{"compound": "antimony ad-atom on a free-standing GaSe sheet one layer thick", "method": "rev-vdW-DF2", "remark": "such values missed their lab check", "trap level Et − Ev (+2/+1) [eV]": -0.65, "trap depth Ec − Et (+2/+1) [eV]": 2.51, "(+2/+1) charge transition level relative to the vacuum level [eV]": -6.66, "trap level Et − Ev (+1/0) [eV]": 0.86, "trap depth Ec − Et (+1/0) [eV]": 1.00, "(+1/0) charge transition level relative to the vacuum level [eV]": -5.16}
{"compound": "interstitial Sn atom in a-SiC:H with 42% H", "system": "ensemble mean over amorphous models, lowest-energy site in each", "method": "PBEsol on r2SCAN geometries", "remark": "not checked against measurements; the glass is a bond-switching model", "trap level Et − Ev (+2/+1) [eV]": 0.01, "trap level Et − Ev (+1/0) [eV]": 0.12}
{"compound": "wurtzite ZnO", "space_group": "P63mc", "system": "Ru on Zn's site, net spin 4 μB at charge +2 and 5 μB at charge +1, in a metastable form at charge +2", "method": "DD-r2SCAN", "trap level Et − Ev (+2/+1) [eV]": 1.32, "trap depth Ec − Et (+2/+1) [eV]": 2.03}
{"compound": "alpha-Al2O3", "space_group": "R-3c", "system": "As on Al's site, net spin 1 μB at charge -1 and 0 μB at charge -2", "method": "r²SCAN", "remark": "this method missed its lab check", "trap level Et − Ev (-1/-2) [eV]": 5.65, "trap depth Ec − Et (-1/-2) [eV]": 1.50}
{"compound": "cubic Y2O3", "space_group": "Ia-3", "system": "Sb on the Y site (Sb_Y), yttrium site having 6 oxygen neighbours, mean distance 2.28 Å, excess of spin-up over spin-down worth 1 μB at charge +1 and 0 μB at charge 0", "method": "HISS", "remark": "one charge is never the lowest (negative U); this method missed its lab check", "trap level Et − Ev (+1/0) [eV]": 3.19, "trap depth Ec − Et (+1/0) [eV]": 3.23}
{"compound": "beta-Ga2O3", "system": "Zr on the Ga site next to an O vacancy (Zr_Ga–V_O), CN(Ga site) = 6 O at 2.00 Å on average, CN(O site) = 3 Ga at 1.87 Å on average, total moment 1 μ_B in the +2 charge state and 0 μ_B in the +1 charge state, using the metastable structure of the +2 charge state", "method": "HSE", "remark": "one charge is never the lowest (negative U); the pair isn't bound at some charges", "trap level Et − Ev (+2/+1) [eV]": 1.53, "trap depth Ec − Et (+2/+1) [eV]": 2.68}
{"compound": "Aurivillius-phase SrBi2Ta2O9", "space_group": "Cmc2_1", "system": "Er on the Sr site (Er_Sr)", "method": "HSE06 + a hydrogenic model with r2SCAN's band mass", "remark": "the host's gap is unsure; this method missed its lab check; 4f levels left out", "trap level Et − Ev (+1/0) [eV]": 3.76, "trap depth Ec − Et (+1/0) [eV]": 0.00}
{"compound": "freestanding 2H-phase MoS2 monolayer with one Mo atom replaced by Ta under 2% in-plane biaxial compression", "method": "r2SCAN+rVV10", "remark": "depends on the cell's size; such values missed their lab check", "trap level Et − Ev (+1/0) [eV]": -0.27, "trap depth Ec − Et (+1/0) [eV]": 2.30, "(+1/0) charge transition level relative to the vacuum level [eV]": -6.37}